Simulation summary

monoclinic ordered ZnSn1.875Ge0.125O5 (No. 8)
functional: r2SCANh
net spin moment: 0.00 μB/atom

MoZnAl2 (I4/mmm)
functional: r2SCAN, from the Fermi surface
mean plasma energy ħω_p: 2.05 eV